DFT results

crystal & case & functional & remark & segregation energy from a substitutional site in bulk Mo (negative if bound) (most stable site) [eV] \\
\hline
bcc Mo Σ11 (332)[1$\bar{1}$0] symmetric tilt grain boundary containing Mg & one solute atom per 0.93 nm² & PBEsol & the same calculation in r2SCAN missed its lab check & -0.26 \\